| crystal | symmetry | system | functional | remark | result |
|---|---|---|---|---|---|
| AlCl3 adsorbed on α-cristobalite SiO2(101) with 4.9 OCH3 per nm² | - | coverage 0.61 per nm², intact | HSE06-D3//r2SCAN+rVV10 | not checked against measurements; at best metastable, as a reacted form is lower in r2SCAN+rVV10 | adsorption energy per half Al2Cl6 molecule consumed, free Al2Cl6 as reference -0.92 eV |
| amorphous ZrO2 | - | one He atom | transition-state theory on PBE0-D3(BJ) on r2SCAN+rVV10 geometries | not checked against measurements; a learned potential made the glass; uncertain by an order of magnitude or more; a real film may be far more permeable | log10 permeability in mol/(m s Pa) at 25 °C (dilute-gas limit, median of 5 cells) -50.8; log10 permeability in mol/(m s Pa) at 200 °C (dilute-gas limit, median of 5 cells) -37.0; log10 permeability in mol/(m s Pa) at 400 °C (dilute-gas limit, median of 5 cells) -30.0 |
| reaction Mo(N(CH3)2)3(NH3)* → Mo(N(CH3)2)2(NH3)* + N(CH3)2* on Mo/N-terminated β-Mo2N(001) | - | - | optB88-vdW//rev-vdW-DF2 | this method puts whole depositions too far uphill | reaction energy at infinite separation of the adsorbed species -0.92 eV |
| Ru(CH3C(O)CHC(CH2)O)(acac)2 adsorbed on Ru(0001) precovered with 15.7 Si per nm² | - | 1.59 nm² cell, acac: acetylacetonate | rev-vdW-DF2 | the search may have missed a lower arrangement of the layer | nearest-neighbour Ru_ads–Si_surf distance 2.36 Å; nearest-neighbour O_ads–Si_surf distance 1.67 Å; nearest-neighbour C_ads–Si_surf distance 1.92 Å; longest intra-adsorbate C-C bond length 1.55 Å; largest Ru-O bond length inside the adsorbate 2.29 Å; largest C-O bond length inside the adsorbate 1.48 Å |
| Cu | Fm-3m | free-standing 0.61 nm diameter [100] nanowire, 9 atoms per repeat, 300 K, current along the wire | PBEsol on rescaled r2SCAN geometries | not checked against measurements | ballistic electrical conductance for a chemical potential shift of -0.2 eV 3.16 G₀; ballistic electrical conductance for a chemical potential shift of -0.1 eV 4.61 G₀; ballistic electrical conductance for a chemical potential shift of +0.1 eV 5.98 G₀; ballistic electrical conductance for a chemical potential shift of +0.2 eV 6.01 G₀ |
| gaseous NbCl5 | - | name: niobium pentachloride | ωB97X-D3(BJ) | - | center-to-ligand d_min(Nb–Cl) 2.254 Å; largest Nb–Cl separation between centre and ligand 2.304 Å; narrowest Cl–Nb–Cl angle 90 °; maximum Cl–Nb–Cl valence angle 180 ° |
| H2O + Y(OH)2(OYCl2(H2O))(H2O) → YCl2(OH)(H2O) + Y(OH)3(H2O) in aqueous solution | - | undissociated species, c = 1 mol/L, pure H2O as implicit solvent only | LC-ωPBE-D3(BJ)/SMD//B3LYP-D4 | checked against only a few measurements | Gibbs free energy of reaction at 25 °C 43.3 kJ/mol |
| LaNi2Ge2 | I4/mmm, no. 139 | after r2SCAN structural relaxation | LAK | - | resistivity–mean free path product for transport along a, constant-λ approximation 12.1 ×10⁻¹⁶ Ω m²; ρλ along the c axis at constant λ 9.95 ×10⁻¹⁶ Ω m²; resistivity scaling figure of merit ρλ (constant-λ approximation, from orientation-averaged σ) 11.3 ×10⁻¹⁶ Ω m² |
| H2O adsorbed on the bare (110) facet of Mo | - | coverage 0.89 per nm², reacted: split into OH (on Mo) and H (on Mo), 1 O-H bond opened | rev-vdW-DF2 | the same calculation in r2SCAN+rVV10 missed its lab check; other products may be lower | E_ads for reactive adsorption from the gas phase (negative if exothermic) -2.10 eV |
| an O vacancy near the interface of amorphous HfO2 on amorphous InGaZn4O7 | - | 5.5 Å into the amorphous InGaZn4O7 from interface 1, at a site bonded to 1 In + 3 Zn | DFT (r2SCAN) | one site in one model; a nearby site is lower; a lower state of another sort isn't counted; not converged with the cell's size; a lower structure may be missing; the same calculation in HSE06 missed its lab check | effective correlation energy U_eff at charge state +1 -0.55 eV |
| cleavage of the Si–N bond of the silicon nitride cluster model Si(NHSiH3)2(NH2)-NHSiH3 by HF in aqueous solution | - | associative alternative to the lowest reaction path identified, at 1 M etchant with 3 more explicit waters | ωB97M-V/SMD//B3LYP-D4 | this method missed its lab check; ωB97M-V's Si-N barriers are far below those from measured etch rates | maximum Gibbs energy rise from the reactants or any minimum to a later transition state at 25 °C 73.1 kJ/mol |
| interstitial O2 molecule in amorphous In-Ga-Zn oxide (In:Ga:Zn = 1:1:4) | - | site next to a void, relaxing at q = 0 to triplet O2 with one O–Zn bond of 2.38 Å and no metal bond on the other O | HSE06 (relaxed in HSE06) | a learned potential made the glass; not checked against measurements, and a related check on crystals missed; one site in one model | E_CBM - E(0/2-) 0.79 eV; E_CBM - E(0/-) 0.95 eV; E_CBM - E(-/2-) 0.63 eV |
| Si–Si cleavage step in silicon wet etching by aqueous HF2⁻ with NH4⁺ (cluster model Si(OH)3-SiH3) | - | with 3 extra waters treated explicitly, 1 mol L⁻¹ preassembled etchant, via an associative path other than the lowest path identified | r2SCAN-D4/SMD//B3LYP-D4 | this method missed its lab check | maximum Gibbs energy rise from the reactants or any minimum to a later transition state at 25 °C 72.8 kJ/mol |
| reaction Ir(CH3C(O)CHC(CH2)O)(CO)2* → Ir(CO)2* + CH3C(O)CHC(CH2)O* on Si-terminated IrSi(011) (axes b < a < c) | - | - | r2SCAN+rVV10//rev-vdW-DF2 | this method puts whole depositions too far uphill; a bond is so stretched that an adsorbate may be little more than its pieces | reaction energy at infinite separation of the adsorbed species -1.48 eV |
| Pd on Ti's site in amorphous Ti42C17N41 | - | mean over sites | RPBE on r2SCAN geometries | not checked against measurements; a learned potential made the glass; some hops end in hardly any well; sites were chosen for an easy hop of the host's atom | E_m (hop into adjacent Ti vacancy) 0.47 eV |
| CHI⁻ + Cl dissociation channel of electron attachment to an isolated CHClI molecule | - | - | B2GP-PLYP-D3(BJ)//ωB97X-D3(BJ) | not checked against measurements | 0 K thermochemical limit for the reaction 2.01 eV |
| bare α-MoO3(010) | - | ligand transfer O* + SF4 → O-SF3* + F*, which hands F to a top Mo atom (originally bonded to 6 O), 1.29 nm² cell | r2SCAN+rVV10 | not checked against measurements; the slab may be too thin | adsorption energy before reaction (negative if bound) -0.39 eV; energy change from the separated reactants to the product 0.22 eV; energy of reaction at the most stable site found, referenced to the separated reactants 0.14 eV |
| Rh | Fm-3m, no. 225 | Al–vacancy pair, lowest-energy structure on the migration pathway | DFT (PBEsol) | a rival form or path lies close; this method missed its lab check | defect relaxation volume -4.5 Å3 |
| bare Pt(111) | - | reaction HfCl4 → HfCl3* + Cl* at a full inhibitor layer of bis(dimethylamino)dimethylsilane (bound by SiMe2(NMe2)2 → SiC6H17N2* + ½ H2; 1.2 per nm²), less one molecule per cell,, 1.67 nm² cell | optB88-vdW//r2SCAN+rVV10 | not checked against measurements | energy change of reaction from isolated reactants to adsorbed products -1.84 eV |
| low-density amorphous InGaZnO4 (5.53 g/cm³) | - | Zn atom (bonded to 4 O; 3.29 Å from the defect) at an O vacancy holding two H (charge +2; as one H on metal and a hydroxyl; the missing O was bonded to 1 In, 1 Ga and 1 Zn; nearest metals Zn at 1.9 Å, In at 2.1 Å, Ga at 2.7 Å, Zn at 3.4 Å and Zn at 3.4 Å) | LAK on r2SCAN geometries | such values missed their lab check; a learned potential made the glass | ⁶⁷Zn NQCC (C_Q) 29.1 MHz |
| the gas-phase dissociative ionization e⁻ + Et2S2 → CH3CH2SSCH2⁺ (rearranged) + CH3 + 2 e⁻ | - | parent molecule: diethyl disulfide | PBE0-D3(BJ)//ωB97X-D3(BJ) | not checked against measurements | 0 K thermochemical limit for the reaction 10.16 eV |
| Pca2_1 Hf0.5Zr0.5O2 (111) slab in vacuum (8 cation layers) | - | polar c axis, layer-by-layer Hf/Zr ordering, 4 adsorbed H2O per face per 45 Å² surface unit cell | r2SCAN+rVV10 | the same calculation in HSE06 missed its lab check; some molecules are loosely bound and turn easily; sensitive to the arrangement of H; the k-mesh can miss a band edge | ionization energy from the bulk VBM at the positive polar surface 4.55 eV; ionisation energy from the bulk band edge (polarisation's negative face) 8.88 eV |
| free-standing rutile (P42/mnm) TiO2(101) slab with 6 cation layers | - | 2×1 surface unit cell, area 50 Å², HCl adsorbed on both sides, 2 on each | r2SCAN+rVV10 | the same calculation in HSE06 missed its lab check; sensitive to the arrangement of H; the k-mesh can miss a band edge | average bulk-referenced IP of the two surfaces 8.02 eV |
| gaseous ScMe3⁻ | - | doublet, anion of: trimethylscandium | ωB97X-D3(BJ) | - | zero-point energy E_ZP 2.694 eV |